Calculated properties

compound, symmetry, system, theory, remark, formation energy E_f [eV]
Mg4Na4Sb3P, Cm, "neutral Na vacancy (site 4 of 4), 48-atom cell, from the pure elements", r²SCAN+D4, doubtful: it includes the strain energy of another functional's geometry, 1.88
tetragonal ZnF2, -, "neutral interstitial F, 24-atom cell, Zn-rich", r2SCAN meta-GGA, doubtful: it includes the strain energy of another functional's geometry, 5.02
Mg2HgZnO4, Amm2, "neutral Mg vacancy, 32-atom cell, from the pure elements", r2SCAN meta-GGA, -, 8.14
α-SnS, -, "neutral H interstitial, 32-atom cell, S-rich", rVV10, -, 1.13
rocksalt NdS, -, "neutral S vacancy, 32-atom cell, S-rich", MACE-MPA-0 (machine-learned potential), -, 4.13
NbTaO5, P2_1/m, "neutral Ta vacancy, 28-atom cell, from the pure elements", r2SCAN meta-GGA, doubtful: it includes the strain energy of another functional's geometry, 18.52
SnPt2S6, P-3m1, "neutral Pt interstitial, 36-atom cell, from the pure elements", r²SCAN+D3(BJ)-ATM, doubtful: it relaxed to a cell whose proportions differ from the given one's by over 8%, 1.34
GaB2N2As, Cm, "neutral N vacancy (4-fold site), 36-atom cell, from the pure elements", DFT-LDA, -, 4.40
Ge3Si, Imm2, "neutral Ge vacancy (next to 4 Ge), 32-atom cell, Ge-rich", DFT (PBEsol), doubtful, 2.08
AlGaNAs, P3m1, "neutral Ga vacancy (4-fold site), 32-atom cell, from the pure elements", LAK, doubtful: it includes the strain energy of another functional's geometry, 0.89
ZnRhY2, P4/mmm, "neutral Rh vacancy, 32-atom cell, from the pure elements", vdW-DF-cx, doubtful: it includes the strain energy of another functional's geometry, 2.05
TiSiC2, P3m1, "neutral interstitial C, 36-atom cell, from the pure elements", MACE-MPA-0 (machine-learned potential), -, 1.26
HfSSe, P3m1, "neutral Hf vacancy, under +1.5% of biaxial strain in the (0001) plane, 27-atom cell, from the pure elements", r²SCAN+D3(BJ)+SOC, doubtful: it includes the strain energy of another functional's geometry, 7.96
Zn2SiO4-II, -, "neutral Zn vacancy, 28-atom cell, from the pure elements", PET-OMat-S (machine-learned potential), -, 6.14
Ga2InP3, P6_3mc, "neutral In vacancy, 36-atom cell, from the pure elements", PBEsol+D3(BJ), doubtful: it includes the strain energy of another functional's geometry, 3.86
B3 AlP, -, "neutral H interstitial, 54-atom cell, P-rich", DFT (PBEsol), doubtful, 1.69
Zn3MgO4, Pm-3m, "neutral O vacancy (next to 2 Mg and 4 Zn), 32-atom cell, from the pure elements", MACE-MPA-0 (machine-learned potential), -, 5.28
SnTaS2, P6_3/mmc, "neutral Ta vacancy, 32-atom cell, from the pure elements", PW91, doubtful: it includes the strain energy of another functional's geometry, 4.49
Zn2MnMg3O6, P3m1, "neutral Mg on the Zn site (site 2 of 2), 36-atom cell, from the pure elements", r2SCAN meta-GGA, not the ground state; doubtful: it includes the strain energy of another functional's geometry, -2.49
Ga7P4As3, R3, "neutral P interstitial, 42-atom cell, from the pure elements", MACE-MPA-0 (machine-learned potential), -, 2.66
HfTiCN, R3m, "neutral C on the N site, 28-atom cell, from the pure elements", MS2, doubtful: it includes the strain energy of another functional's geometry, 1.81
ZrHfSi2O8, I-4m2, "neutral Zr on the Si site (site 2 of 2), 36-atom cell, from the pure elements", PET-OMat-S (machine-learned potential), -, 1.37
Ge3N4, I-43d, "neutral N interstitial, 28-atom cell, Ge-rich", DFT-LDA, doubtful: it includes the strain energy of another functional's geometry, 4.12
CuBi, P6_3/mmc, "neutral Bi vacancy, 32-atom cell, Bi-rich", MACE-MPA-0 (machine-learned potential), -, 1.16
TiHf2S6, -, "neutral Hf vacancy in a sheet, 36-atom cell, from the pure elements", DFT (PBE), doubtful: it includes the strain energy of another functional's geometry, 8.84
Al2PAs, R3m, "neutral Al vacancy (next to 4 P), 32-atom cell, from the pure elements", DFT (PBE), "doubtful: the cell, or its vacuum, may be too small for this result", 3.89
Hf4CN2, I-4m2, "neutral Hf vacancy (5-fold site), 35-atom cell, from the pure elements", r2SCAN meta-GGA, -, 4.32
Al3ScC3, P6_3/mmc, "neutral Sc vacancy, 56-atom cell, from the pure elements", DFT (PBE), doubtful, 6.36
Ta5ZrC6, P-3m1, "neutral interstitial C, 36-atom cell, from the pure elements", DFT (PBE), -, 4.51
SiO2, P1, "neutral F interstitial, 24-atom cell, O-rich", DFT (PBEsol), -, -0.11
Sb2Se3, -, "neutral Sb vacancy (3-fold site) in a sheet, 30-atom cell, Se-rich", r2SCAN meta-GGA, doubtful: it includes the strain energy of another functional's geometry, 1.39
LuH2, I4/mmm, "neutral interstitial H, under -2% of biaxial strain in the (001) plane, 24-atom cell, H-rich", DFT (PBEsol), -, -0.36